Relaxed structures from a DFT study of the gas-phase oxidative addition Ru(Me-amd)2(CO) + CH3OH → RuH(Me-amd)2(CH3O)(CO); Me-amd: N,N'-dimethylacetamidinate

They can include metastable forms and fragments. Learned potentials proposed many of the starting structures.

A free molecule (10 C, 22 H, 4 N, 2 O and 1 Ru atoms, singlet), relaxed in ωB97X-D3(BJ):
39
pbc="F F F"
Ru -0.86 -0.122 -0.034
C -0.105 2.64 -1.597
H 0.057 3.708 -1.377
H 0.826 2.239 -2.038
H -0.893 2.571 -2.365
N -0.491 1.899 -0.429
C -0.262 2.21 0.836
C 0.324 3.504 1.323
H -0.043 4.347 0.722
H 1.421 3.472 1.236
H 0.065 3.687 2.374
N -0.599 1.174 1.582
C -0.332 0.967 2.977
H 0.52 0.276 3.116
H -0.094 1.906 3.503
H -1.209 0.515 3.469
C -0.066 -1.099 -2.954
H 0.965 -0.729 -2.805
H -0.639 -0.324 -3.486
H -0.028 -1.988 -3.605
N -0.704 -1.381 -1.693
C -0.407 -2.422 -0.929
C 0.369 -3.626 -1.368
H 0.107 -4.511 -0.772
H 1.442 -3.416 -1.227
H 0.195 -3.847 -2.429
N -0.822 -2.18 0.303
C -0.344 -2.877 1.47
H 0.661 -2.518 1.757
H -1.031 -2.694 2.311
H -0.293 -3.967 1.31
C 2.108 0.48 0.352
H 2.123 1.401 -0.267
H 2.034 0.806 1.411
H 3.103 0.007 0.237
O 1.126 -0.427 -0.023
C -2.558 0.239 -0.671
O -3.585 0.488 -1.114
H -2.082 -0.407 0.891

The reactants' complex (10 C, 22 H, 4 N, 2 O and 1 Ru atoms, singlet), relaxed in ωB97X-D3(BJ):
39
pbc="F F F"
Ru 0.1 0.118 -0.36
C 2.418 -2.049 0.627
H 2.946 -2.251 -0.323
H 3.145 -2.155 1.452
H 1.661 -2.839 0.751
N 1.766 -0.765 0.616
C 2.345 0.391 0.868
C 3.771 0.591 1.305
H 4.374 0.917 0.442
H 4.211 -0.331 1.702
H 3.837 1.378 2.07
N 1.497 1.394 0.616
C 1.936 2.761 0.466
H 2.539 2.913 -0.451
H 2.534 3.115 1.325
H 1.054 3.413 0.388
C -2.226 2.315 -1.097
H -1.563 2.98 -1.676
H -2.315 2.744 -0.081
H -3.224 2.35 -1.565
N -1.672 0.993 -1.055
C -2.291 -0.157 -1.23
C -3.7 -0.357 -1.724
H -4.267 -0.986 -1.021
H -3.689 -0.871 -2.698
H -4.23 0.596 -1.844
N -1.465 -1.15 -0.914
C -1.663 -2.532 -1.252
H -1.256 -2.783 -2.251
H -2.728 -2.824 -1.24
H -1.139 -3.171 -0.521
C 0.877 0.126 -1.973
O 1.381 0.132 -3.018
C -0.985 -1.002 2.364
H -1.761 -1.55 1.816
H -0.058 -1.595 2.368
H -1.322 -0.818 3.398
O -0.796 0.235 1.675
H -0.041 0.721 2.045
